Simulation summary

At the transition-state theory on HSE06-D3(BJ)//r²SCAN+rVV10 with a CCSD(T) cluster correction level, the etch step (*O)2Si(CH3)2 + HF(g) + HF(g) → (*O)2SiF(CH3) + CH4(g) + HF(g) (HF replacing CH3, with a second HF as the proton's relay) on a-SiO₂ (4.1 Si-CH₃/nm²) (Si site with initial bond lengths Si-O 1.64, 1.65 Å and Si-C 1.84, 1.85 Å, breaking the 1.85 Å bond, 1.45 nm² cell) (remark: r2SCAN+rVV10 missed its lab check on barriers; may include the release of crowding strain; one patch of a glass that a learned potential made; one site of one small amorphous model) shows a log₁₀[k(25 °C)/s⁻¹] for reaction from the adsorbed complex of -26.7, a log₁₀[k(250 °C)/s⁻¹] for reaction from the adsorbed complex of -10.3 and a log₁₀[k(600 °C)/s⁻¹] for reaction from the adsorbed complex of -1.6. According to transition-state theory on RPBE//r²SCAN+rVV10, the reaction MoO2Cl* → MoO2* + Cl* (further dissociation; following MoO2Cl2 → MoO2Cl* + Cl*; the grafted Mo is bonded to two O of the surface) on TiO₂ (anatase, clean (101) surface) (1.16 nm² surface cell) (remark: not checked against measurements) has a common logarithm of the reaction rate constant over the barrier (s⁻¹) at T = 100 °C of -5.9, a common logarithm of the reaction rate constant over the barrier (s⁻¹) at T = 200 °C of -2.1, a common logarithm of the reaction rate constant over the barrier (s⁻¹) at T = 300 °C of 0.3 and a common logarithm of the reaction rate constant over the barrier (s⁻¹) at T = 400 °C of 2.1. At the transition-state theory on HSE06-D3(BJ)//r²SCAN+rVV10 level, the reaction PH3(g) → PH2* + H* (dissociative adsorption) at two neighbouring atoms of a step's edge (bare Si and bare Si) on otherwise hydrogen-terminated 4H-SiC(0001̄) surface with steps one bilayer high (2.62 nm² surface cell) (remark: r2SCAN+rVV10 missed its lab check on barriers; a barrierless path may exist; a spin crossing wasn't calculated) shows a lg(k/s⁻¹), adsorbed state → TS, at 1100 °C of 12.4, a lg(k/s⁻¹), adsorbed state → TS, at 1350 °C of 12.5 and a lg(k/s⁻¹), adsorbed state → TS, at 1600 °C of 12.6. According to transition-state theory on HSE06-D3(BJ)//r²SCAN+rVV10 with a CCSD(T) cluster correction, the reaction SiH2CH3* + H* → SiH2* + CH4(g) (elimination from an adsorbed fragment; the group's CH3 leaves with the other site's H) at two bonded surface atoms (Si-SiH2CH3 and Si-H) on Si(110) slab with the remaining surface sites capped by H atoms (1.25 nm² supercell) (remark: not checked against measurements) has a decadic logarithm of the unimolecular rate constant in s⁻¹ for barrier crossing at 400 °C of -9.3, a decadic logarithm of the unimolecular rate constant in s⁻¹ for barrier crossing at 600 °C of -4.0, a decadic logarithm of the unimolecular rate constant in s⁻¹ for barrier crossing at 800 °C of -0.7 and a decadic logarithm of the unimolecular rate constant in s⁻¹ for barrier crossing at 1000 °C of 1.6. According to transition-state theory on rev-vdW-DF2//r²SCAN+rVV10, the reaction N-WF5* + NH3 → N-WF4(NH2)* + HF (co-reactant's ligand exchange; following N-H* + WF6 → N-WF5* + HF; the grafted W is bonded to one N of the surface; one surface proton has also moved) on β-Si₃N₄(0001) surface with 6.0 NH₂/nm² and 6.0 NH/nm² (1.50 nm² surface cell) (remark: r2SCAN+rVV10 missed its lab check on barriers; the products lie above the transition state) has a lg(k/s⁻¹), adsorbed state → TS, at 300 °C of 4.1 and a lg(k/s⁻¹), adsorbed state → TS, at 400 °C of 5.0. According to transition-state theory on HSE06-D3(BJ)//r²SCAN+rVV10, the reaction GeH4(g) → GeH3* + H* (dissociative adsorption; GeH3 goes to the Al rest atom and H to the Al adatom) at an adatom and the nearest rest atom (bare Al and bare Al) on clean AlN(0001) 2x2, Al adatom model (1.00 nm² surface cell) (remark: r2SCAN+rVV10 missed its lab check on barriers; one fragment hasn't reached its own site) has a lg(k/s⁻¹), adsorbed state → TS, at 1100 °C of 11.5, a lg(k/s⁻¹), adsorbed state → TS, at 1350 °C of 11.7 and a lg(k/s⁻¹), adsorbed state → TS, at 1600 °C of 11.7. According to transition-state theory on HSE06-D3(BJ)//r²SCAN+rVV10 with a ωB97M-V cluster correction, the reaction Si-H* + WF6 → Si-WF5* + HF (ligand exchange on a hydrogen-ended surface) on Si0.5Ge0.5(100)-(2×1), with one H on each dimer atom (1.22 nm² cell) (remark: not checked against measurements; a higher saddle may lie on the way; one random arrangement of the alloy) has a lg(k/s⁻¹), adsorbed state → TS, at 300 °C of -5.0 and a lg(k/s⁻¹), adsorbed state → TS, at 400 °C of -2.4. At the transition-state theory on r²SCAN+rVV10 level, the reaction O-H* + O-Hf(OH)3* → (O)2Hf(OH)2* + H2O (condensation; following O-H* + HfCl4 → O-HfCl3* + HCl and then O-HfCl3* + H2O → O-HfCl2(OH)* + HCl and then O-HfCl2(OH)* + H2O → O-HfCl(OH)2* + HCl and then O-HfCl(OH)2* + H2O → O-Hf(OH)3* + HCl; the grafted Hf is bonded to one O and two OH of the surface) on hydroxylated alpha-Al₂O₃ (0001) surface with 15.3 bridging OH groups per square nanometre (1.37 nm² surface cell) (remark: not checked against measurements; the products lie above the transition state) shows a common logarithm of the reaction rate constant over the barrier (s⁻¹) at T = 100 °C of 5.6, a common logarithm of the reaction rate constant over the barrier (s⁻¹) at T = 200 °C of 7.1, a common logarithm of the reaction rate constant over the barrier (s⁻¹) at T = 300 °C of 8.2 and a common logarithm of the reaction rate constant over the barrier (s⁻¹) at T = 400 °C of 8.9. At the transition-state theory on ωB97M-V//r²SCAN+rVV10 level, the reaction O-H* + HfCl4 → O-HfCl3* + HCl (first ligand exchange) on GaN(0001), with OH on three in four of the top Ga atoms and H2O on the rest (1.05 nm² surface cell) (remark: r2SCAN+rVV10 missed its lab check on barriers; other bonds change too; the polar slab has an unscreened field) shows a lg(k/s⁻¹), adsorbed state → TS, at 100 °C of -4.5, a lg(k/s⁻¹), adsorbed state → TS, at 200 °C of -1.0, a lg(k/s⁻¹), adsorbed state → TS, at 300 °C of 1.4 and a lg(k/s⁻¹), adsorbed state → TS, at 400 °C of 3.0.